hexagonal HfPtAl [No. 190], scandium atom occupying a hafnium lattice site (ScHf), 1-in-12 replacement by PBEsol => ΔE<sub>sub</sub> -0.27 eV
tetragonal MgIn<sub>2</sub>SnAs<sub>4</sub> [No. 121], lead atom occupying an indium lattice site (PbIn), 1-in-10 replacement by r2SCAN => ΔE<sub>sub</sub> 1.40 eV
trigonal Mg<sub>3</sub>Nb<sub>6</sub>O<sub>11</sub> [No. 164], arsenic atom occupying a magnesium lattice site (AsMg) (4-fold site), 1-in-6 replacement by PBEsol => ΔE<sub>sub</sub> 5.79 eV
trirutile Ta<sub>2</sub>VO<sub>6</sub>, gallium atom occupying a vanadium lattice site (Ga<sub>V</sub>), 1-in-4 replacement by r2SCAN (remark: not the ground state) => ΔE<sub>sub</sub> 2.57 eV
monoclinic LiBi<sub>3</sub>O<sub>4</sub>At<sub>2</sub> [No. 5], chlorine atom occupying an oxygen lattice site (ClO), 1-in-12 replacement by HSE06 (remark: doubtful: it includes the strain energy of another functional's geometry) => ΔE<sub>sub</sub> 2.54 eV
orthorhombic La<sub>2</sub>Pd<sub>4</sub>GaAs<sub>3</sub> [No. 21], gold atom occupying a palladium lattice site (AuPd) (site 3 of 3), 1-in-12 replacement by MS-PBEl (remark: doubtful: it includes the strain energy of another functional's geometry) => ΔE<sub>sub</sub> 0.62 eV
A15 Nb<sub>3</sub>Al [No. 223], rhenium atom occupying an aluminum lattice site (ReAl), 1-in-8 replacement by MS1 (remark: doubtful: it includes the strain energy of another functional's geometry) => ΔE<sub>sub</sub> -0.37 eV
tetragonal Mg<sub>2</sub>VNi<sub>9</sub> [No. 123], tantalum atom occupying a vanadium lattice site (Ta<sub>V</sub>), 1-in-4 replacement by PET-OMat-S (machine-learned potential) => ΔE<sub>sub</sub> -0.46 eV
monoclinic Cu<sub>2</sub>SiS<sub>3</sub>, silver atom occupying a silicon lattice site (AgSi), 1-in-6 replacement by SevenNet-l3i5 (machine-learned potential) => ΔE<sub>sub</sub> 1.79 eV
K2NbSnO6 [Fm-3m], Bi substituting for Nb, 1 in 4 by OFR2 (remark: doubtful: it includes the strain energy of another functional's geometry) => ΔE<sub>sub</sub> 7.95 eV
BaOsF6 [R-3m], Pb substituting for Ba, 1 in 4 by r²SCAN+rVV10 => ΔE<sub>sub</sub> 5.56 eV
TiAu2 [I4/mmm], Sc substituting for Au, 1 in 18 by PET-OMat-S (machine-learned potential) => ΔE<sub>sub</sub> 0.72 eV
tetragonal NiAl<sub>8</sub> [No. 139], gallium atom occupying an aluminum lattice site (GaAl) (next to 11 Al and 1 Ni), 1-in-24 replacement by WC (remark: doubtful: it includes the strain energy of another functional's geometry) => ΔE<sub>sub</sub> 0.11 eV
B2 VRu, potassium atom occupying a vanadium lattice site (K<sub>V</sub>), 1-in-16 replacement by r2SCAN => ΔE<sub>sub</sub> 5.14 eV
InAl3B2As6 [P1], Ga substituting for B (site 1 of 2), 1 in 8 by r²SCAN+rVV10 (remark: doubtful: it includes the strain energy of another functional's geometry) => ΔE<sub>sub</sub> -2.35 eV
CaPd2NiGa4 [R-3m], Co substituting for Pd, 1 in 8 by r2SCAN => ΔE<sub>sub</sub> 1.01 eV
Ba5Ta4O15 [P-3m1], Hf substituting for Ba (site 1 of 3), 1 in 5 by optB88-vdW (remark: doubtful: it includes the strain energy of another functional's geometry) => ΔE<sub>sub</sub> 4.13 eV
CdHg2Te3 [Pmm2], I substituting for Te (site 2 of 4), 1 in 12 by PET-OMat-S+D3(BJ) (machine-learned potential) => ΔE<sub>sub</sub> -0.42 eV
tetragonal Ta<sub>5</sub>Rh [No. 123], tin atom occupying a tantalum lattice site (SnTa) (site 2 of 3), 1-in-20 replacement by AM05 (remark: doubtful: it includes the strain energy of another functional's geometry) => ΔE<sub>sub</sub> -0.15 eV
GaAl2AsSb2 [P3m1], Sn substituting for Al (site 1 of 4), 1 in 16 by SCAN+rVV10 (remark: doubtful: it includes the strain energy of another functional's geometry) => ΔE<sub>sub</sub> 1.20 eV
hexagonal Ru<sub>3</sub>Pt [No. 194], silver atom occupying a ruthenium lattice site (AgRu), 1-in-18 replacement by PBEsol => ΔE<sub>sub</sub> 1.27 eV
orthorhombic Pd<sub>14</sub>ZnAs [No. 38], rhodium atom occupying a palladium lattice site (RhPd) (site 1 of 7), 1-in-28 replacement by PBEsol => ΔE<sub>sub</sub> 0.51 eV
monoclinic SiO<sub>2</sub> [No. 12], gallium atom occupying a silicon lattice site (GaSi) (site 2 of 3), 1-in-12 replacement by r2SCAN => ΔE<sub>sub</sub> 6.30 eV
orthorhombic Sc<sub>5</sub>Co<sub>2</sub>Te [No. 69], bismuth atom occupying a scandium lattice site (BiSc) (4-fold site), 1-in-20 replacement by PBEsol => ΔE<sub>sub</sub> -0.38 eV
orthorhombic Sr<sub>2</sub>CaPt<sub>4</sub>Ga<sub>3</sub> [No. 21], cobalt atom occupying a platinum lattice site (CoPt) (site 3 of 3), 1-in-12 replacement by PET-OMat-S (machine-learned potential) => ΔE<sub>sub</sub> 2.33 eV
monoclinic In<sub>3</sub>AlN<sub>2</sub>As<sub>2</sub> [No. 8], tin atom occupying an indium lattice site (SnIn) (next to 1 N), 1-in-12 replacement by HSE06 => ΔE<sub>sub</sub> 0.23 eV
rhombohedral CaPtF<sub>6</sub> [No. 148], lutetium atom occupying a calcium lattice site (LuCa), 1-in-4 replacement by LDA (remark: doubtful: it includes the strain energy of another functional's geometry) => ΔE<sub>sub</sub> -0.60 eV
rhombohedral MgFeBi<sub>2</sub>O<sub>6</sub> [No. 146], antimony atom occupying a bismuth lattice site (SbBi) (site 2 of 2), 1-in-8 replacement by r²SCAN+rVV10 (remark: doubtful: it includes the strain energy of another functional's geometry) => ΔE<sub>sub</sub> -1.32 eV
orthorhombic Y<sub>3</sub>RuO<sub>7</sub> [No. 20], cobalt atom occupying a ruthenium lattice site (CoRu), 1-in-4 replacement by r2SCAN (remark: not the ground state; doubtful) => ΔE<sub>sub</sub> 1.72 eV
monoclinic Sc<sub>4</sub>InS<sub>2</sub> [No. 11], iodine atom occupying a sulfur lattice site (IS), 1-in-8 replacement by PBEsol => ΔE<sub>sub</sub> 3.33 eV
keithconnite (Pd<sub>20</sub>Te<sub>7</sub>), cadmium atom occupying a palladium lattice site (CdPd) (site 3 of 4), 1-in-20 replacement by vdW-DF-cx (remark: doubtful: it includes the strain energy of another functional's geometry) => ΔE<sub>sub</sub> -0.07 eV
Fe2Si [P-62m], Os substituting for Fe (13-fold site), 1 in 18 by PET-OMat-S (machine-learned potential) => ΔE<sub>sub</sub> 0.55 eV